Computed values

Within LDA on r2SCAN geometries, slip by 1/2[1-10] on the (111) plane in InP in F-43m, no. 216 (in the shuffle set, with 10×10²⁰ free electrons per cm³) (remark: not checked against measurements) is found to have a γ_usf with in-plane atomic positions held fixed and relaxation along the plane normal of 696 mJ/m².

The reaction Hf* + 4 F* + Al(CH3)3(g) → Hf vacancy + HfF3(CH3)(g) + AlF(CH3)2(g) at a top Hf atom (originally bonded to 6 F) on non-crystalline HfOF2 (1.39 nm² cell) was studied in ωB97M-V//r2SCAN+rVV10 (remark: r2SCAN+rVV10 missed its lab check on which materials etch; one site of one small amorphous model), where its overall reaction energy per removed atom equals 3.15 eV.

An O atom (bonded to 3 In; 3.42 Å from the defect) at an O vacancy (charge 0; the missing O was bonded to 2 In and 1 Ga; nearest metals In at 1.7 Å, In at 1.8 Å, Ga at 2.2 Å, Ga at 2.9 Å and In at 3.4 Å) in underdense amorphous InGaZnO4 of density 5.24 g/cm³ was studied in r²SCAN (remark: not checked against measurements; a learned potential made the glass; with the core hole its sign may differ), where its initial-state contribution to the O 1s binding energy shift from the average over O atoms in the defect-free film equals -0.22 eV and its initial-state ΔBE(O 1s) vs. the same atom without the defect equals -0.35 eV.

Within r2SCAN+rVV10, initially bare Al(110), after adsorbing 2.2 I per nm² (0.90 nm² cell) (remark: from a provisional projection) is found to have a mean I-Al ICOHP for added iodine bonded to 2 Al of -3.10 eV and a mean I-Al bond order (ICOBI) for added I bonded to 2 Al of 0.53.

gaseous Zr(NMe2)2 (name: bis(dimethylamido)zirconium) was studied in ωB97X-D3(BJ) (remark: a ground state's spin is unsure), where its Hirshfeld partial charge on zirconium equals 0.27 e and its Hirshfeld charge per dimethylamido ligand equals -0.13 e.

SiCl2N(CH3)2* → N(CH3)2* + SiCl2* on Si-terminated NbSi2(10-12) was studied in r2SCAN+rVV10//rev-vdW-DF2 (remark: not checked against measurements), where its energy change of the surface reaction, each species adsorbed on its own equals 0.22 eV.

perovskite SrTiO3 with 3 Ba for Sr in 4 formula units (lowest arrangement found, (111) film at -2% biaxial strain, space group Pm) was studied in r2SCAN+rVV10 (remark: not checked against measurements; for one orientation of the dopants), where its fractional contribution of oxygen to the valence band edge equals 0.99, its proportion of the conduction band edge derived from titanium states equals 0.91 and its proportion of the conduction band edge derived from oxygen states equals 0.06.

A vacancy of Ga in zinc-blende GaP in F-43m (charge 0, spin 3/2, about Td symmetry, nucleus: P with 4 Ga at 2.36 to 2.38 Å, 3.9 Å from the atom with the most spin, mean of 12 alike) was studied in HSE06, where its Voronoi spin population of the atom equals 0.039 electrons, its local s-channel spin population (PAW-sphere projection) equals 0.002 electrons and its net p-electron spin within the atom's projector augmented-wave sphere equals 0.024 electrons.

The nearest metal to an H on metal at an O vacancy holding one H (charge +1) in amorphous In2O3 (a-In2O3) was studied in LAK ΔSCF on r2SCAN geometries (remark: not checked against measurements; a learned potential made the glass; without the cell's charged background, about 0.2 eV higher per unit of positive charge; some sites include a lasting rearrangement of the glass), where its ΔEB(In 3d) relative to the In average in the defect-free film (mean of 12 sites where the atom is In) equals 0.22 eV, its minimum In 3d core-level binding-energy shift over 12 In sites (relative to the In mean in the defect-free film) equals -0.16 eV, its highest In 3d core-level shift among 12 In sites, relative to the mean In 3d binding energy of the defect-free film equals 0.55 eV, its In 3d core-level shift (CLS) from the mean In 3d binding energy of the defect-free film, averaged over the 5 sites with 4 O and 1 H nearest neighbours equals 0.28 eV and its In 3d core-level shift (CLS) from the mean In 3d binding energy of the defect-free film, averaged over the 7 sites with 5 O and 1 H nearest neighbours equals 0.18 eV.

Within HSE06 (partly with r2SCAN force constants) + T-matrix and Boltzmann transport, a Mg-on-B substitution (MgB) in BN in F-43m, no. 216 (charge -1, no free-carrier scattering, 1e20 defects/cm³) (remark: the same calculation in r2SCAN missed its lab check on dopants that give free carriers) is found to have a mean rate of pure mass-difference scattering of phonons by defects at 3 THz of 0.026 ns⁻¹, a mean rate of pure mass-difference scattering of phonons by defects at 4 THz of 0.087 ns⁻¹, a mean rate of pure mass-difference scattering of phonons by defects at 6 THz of 0.53 ns⁻¹, a mean rate of pure mass-difference scattering of phonons by defects at 8 THz of 2.2 ns⁻¹, a mean rate of pure mass-difference scattering of phonons by defects at 12 THz of 29 ns⁻¹ and a mean rate of pure mass-difference scattering of phonons by defects at 16 THz of 69 ns⁻¹.

Within r2SCAN ΔSCF, a Pt-on-Zr substitution (PtZr) in m-ZrO2 (charge -2, atom: O with 3 Zr at 2.04 to 2.16 Å, 3.1 Å from the defect) (remark: such values missed their lab check) is found to have an O 1s core-level shift relative to the same site in the perfect crystal of -1.09 eV, an O 1s XPS chemical shift vs. the mean of all oxygen sites in the defect-free crystal of -0.86 eV, an initial-state O 1s binding-energy shift with respect to the corresponding site in the pristine crystal of -1.01 eV and a final-state relaxation contribution to the O 1s BE shift from the perfect-lattice value at the same site of -0.08 eV.

SnO2 (P42/mnm) with a substitutional arsenic concentration of 1.1×10²¹ cm⁻³ (4.17% of the tin positions) (periodic array of neutral dopants, at the undoped r2SCAN lattice, no spin-orbit coupling) was studied in LAK on r2SCAN geometries (remark: not checked against measurements; the mass is rough, as the band is strongly mixed), where its Fermi-surface band velocity as a fraction of the undoped band's, corrected for folding by the dopant superlattice equals 0.93.

Within HSE06, a native N interstitial (N_i) in GaN (charge +1, spin 1, about Cs symmetry, nucleus: Ga with 4 N at 1.90 to 1.96 Å, 1.96 Å from the atom with the most spin) is found to have an e²qQ/h for ⁶⁹Ga of 44.2 MHz, a η of 0.26, a Voronoi spin population of the atom of 0.033 electrons, a local s-channel spin population (PAW-sphere projection) of 0.006 electrons, a net p-electron spin within the atom's projector augmented-wave sphere of 0.026 electrons and an integrated d spin density inside the atomic PAW sphere of 0.012 electrons.

Within TASK on r2SCAN geometries, aluminum-doped silicon (Fd-3m) with a substitutional dopant concentration of 7.7×10²⁰ cm⁻³ (1.56 at.%) (periodic array of neutral dopants, at the undoped r2SCAN lattice, no spin-orbit coupling) (remark: not checked against measurements) is found to have a free holes per dopant of 1.

Within ωB97M-V//ωB97X-D3(BJ), gaseous ZrF4(py) (name: tetrafluoro(pyridine)zirconium) is found to have a C 2p character of the orbital vacated on vertical ionization of 98 % and an RMS radius of the orbital vacated by vertical ionization of 1.7 angstrom.

the gas-phase dissociative electron attachment e⁻ + SnHBr → SnBr + H⁻ was studied in r2SCAN-D4//ωB97X-D3(BJ) (remark: not checked against measurements), where its minimum energy thermochemically required for the reaction at 0 K equals 1.76 eV.

Within ωB97M(2)//PBE0-D3(BJ), the gas-phase reaction Al(CH3)2Cp → Al(CH2)Cp + CH4 (remark: not checked against measurements) is found to have a reaction enthalpy at 298 K of 228.8 kJ mol⁻¹.

BaPd2P4 in I4/mmm (r2SCAN structure) was studied in PBEsol + Boltzmann transport with a constant mean free path (remark: the same calculation in r2SCAN missed its lab check), where its Hall carrier density at 295 K from the absolute value of the average Hall coefficient equals 0.630 ×10²² cm⁻³ and its Hall mobility μH at 295 K per nanometer of mean free path equals 3.40 cm²/(V s).

Within harmonic transition-state theory on r2SCAN+rVV10//rev-vdW-DF2, the reaction Si2H6* → 2 SiH3* on Mo(110) precovered with 10.7 F per nm² (1.12 nm² cell) (remark: the same calculation in rev-vdW-DF2 missed its lab check on clean surfaces' barriers; the layer has a lower arrangement that the search missed; any barrier to entering the layer is left out; only an estimate, as no saddle converged; further bonds break past the saddle) is found to have a log10 of the reactive sticking probability at 300 °C, assuming no blocking by the layer of 0.0.

Within RPBE, diffusion of Rh-site Mo via Rh vacancies in Rh (path: the lowest for long-range travel) (remark: the same calculation in PBEsol missed its lab check) is found to have a minimum eigenvalue of ΔPij = Pij(saddle) − ⟨Pij(ground state)⟩, averaged over orientations, P being the elastic dipole tensor (positive for expansion) of -0.2 eV, a ΔP2 (ΔP1 ≤ ΔP2 ≤ ΔP3), principal values of the saddle-point elastic dipole minus the orientation-averaged ground-state dipole, positive = expansive of 0.6 eV and a ΔP_max, largest principal elastic dipole of the transition state after subtracting the orientation-averaged ground-state dipole (positive for dilatation of the crystal) of 9.6 eV.

a free-standing (100) film of 7 cation layers cut from body-centred tetragonal (P42/mnm) AlN (indexed on a 5.3 × 5.3 × 3.1 Å cell, bare) was studied in r2SCAN on r2SCAN+rVV10 geometries (remark: not checked against measurements), where its surface formation energy (mean of both faces) equals 1.76 J m-2, its energy referenced to the bulk hexagonal wurtzite (P63mc) crystal equals 320.1 meV per cation, its energy of the crystal that it was cut from relative to the bulk wurtzite (P63mc) phase equals 63.7 meV per cation and its vacuum-level difference ΔE_vac between the two sides (absolute value) equals 0.00 eV.

Within ωB97M-V/C-PCM//B3LYP-D4, aqueous Si-O scission with HF as the etching species (Si(OH)3-OSi(OSiH3)3 cluster for SiO2) (3 further explicit waters, etchant at 1 mol/L, associative path) (remark: this method missed its lab check; the change with temperature is unreliable) is found to have a log10 of the per-bond transition state theory rate in s⁻¹ at 80 °C in 1 M etchant of 1.4.

A surface O atom (bonded to H and Hf; 0.5 Å above the adsorbate-free surface's top heavy atom) beside reacted EtOH (split into C2H5O (on Hf) and H (on O)) on bare, unpassivated (001) surface of the monoclinic polymorph of HfO2 (coverage 0.95 per nm²) was studied in PBEsol ΔSCF on r2SCAN+rVV10 geometries (remark: its lab check passed, but had no case like this; the surface is metastable, as it has a lower form; other products may be lower), where its O 1s binding energy (referenced to the vacuum level of the adsorbate-free surface, calibrated to one measured line) equals 536.71 eV and its EB(O 1s) − EB(substrate O 1s) equals 0.53 eV.

The etch step F2(g) → F (on a further Si and a further Si) + F (on a further Si), with the surface's Si-Si parted (the first reaction of F2 near the C-Si back bond of (*Si)CF3; once the site has reacted with 2 F2; C in place of the reacting Si atom) on F/Si(100)-(2×1) with F-Si-Si-F dimers (1.18 nm² cell) was studied in transition-state theory on RPBE//r2SCAN+rVV10 (remark: r2SCAN+rVV10 missed its lab check on barriers; another bond may react more easily; the saddle may be that of another motion), where its log base 10 of the number of barrier crossings per second per open site from the gas at 25 °C and 1 Torr equals -3.6, its log base 10 of the number of barrier crossings per second per open site from the gas at 250 °C and 1 Torr equals -0.7 and its log base 10 of the number of barrier crossings per second per open site from the gas at 600 °C and 1 Torr equals 1.0.